Calculated properties

| formula | system | functional | remark | mean initial-state O 1s binding-energy shift (relative to the same atoms without the defect) [eV] |
|---|---|---|---|---|
| amorphous InGaZnO4 of low density (5.53 g/cm³) | 11 O atoms (those within 4 Å of the defect) at interstitial H (charge -1; as H on metal; nearest metals Zn at 1.8 Å, In at 1.9 Å, Ga at 2.6 Å, Zn at 2.7 Å and Ga at 3.4 Å) | DFT-r2SCAN | not checked against measurements; a learned potential made the glass; usually not the lowest form at this charge; without the cell's charged background, about 0.2 eV higher per unit of positive charge | 0.02 |